First-principles data

| crystal | method | minimum bond length from adsorbed-species carbon to surface iridium [Å] | minimum bond length from adsorbed-species oxygen to surface iridium [Å] | r(C–H) within the adsorbate [Å] | largest C-C bond length inside the adsorbate [Å] | r(C–O) within the adsorbate [Å] | r_max(C–F), adsorbate-internal bonds [Å] |
|---|---|---|---|---|---|---|---|
| CHC(CF3)O adsorbed on Ir(111) | rev-vdW-DF2 | 2.13 | 2.08 | 1.10 | 1.54 | 1.26 | 1.35 |